DFT results

rock-salt barium oxide, put: acceptor, on: cation, density: 19, kelvin: 700, level: hse06-edges
functional: py-sc-fermi, on r2SCAN's energies with HSE06's band edges
base-10 logarithm of the hole carrier concentration per cubic centimeter at 700 K: 17.4
E_F − E_V at 700 K: 0.48 eV